DFT results

| crystal | symmetry | case | functional | result |
|---|---|---|---|---|
| V7Mn8Si | Pm-3m | - | r2SCAN | rigidity modulus 83 GPa; Young's modulus (Y) 195 GPa |
| Al₄As₂Se₃ | Pc | - | r²SCAN+rVV10 | atomic volume 24.0 A^3/atom |
| vanadium phosphorus trisulfide | R-3 | - | the RPA on the spins' coupling (on r²SCAN+U's orbitals) | RPA energy difference ΔE = E(AFM) − E(FM) -181 meV per magnetic atom |
| Ti₄Zr₄Fe₃Li₄Na₉O₂₇ | P321 | - | r2SCAN | maximum on-site magnetic moment 3.55 μ_B; magnetisation μ0M 0.00 T; energy change from FM to the most stable non-FM ordering -395.4 meV per magnetic atom |
| Bi₂TlK₂F₁₀(100) surface | P2₁/c | - | r2SCAN | E_vac − E_VBM 6.65 eV |
| ordered Cd₀.₂Zn₀.₈Te | P2₁ | - | r2SCAN | atomic volume 29.8 A^3/atom |
| Sr2CrTiO6 | Fm-3m | - | r²SCAN+U | enthalpy of formation -3.05 eV per atom |
| VY₂Te₅ | P-1 | - | r²SCAN+rVV10 | atomic volume 30.1 A^3/atom |
| GeO2 | Pnma | (012) surface | r2SCAN | surface energy 0.57 J m⁻² |
| Cs5K19Te12 | P-62m | - | HSEsol | enthalpy of formation -1.12 eV per atom |
| Fe₃YSr₂O₈ | P4/mmm | - | r²SCAN+U | bulk modulus B 149 GPa |
| VFe₂O₅ | C2/c | - | r²SCAN+U | volumetric mass density 4.10 g/cm3; decomposition energy ΔEd (compound minus competing phases) 52 meV/atom |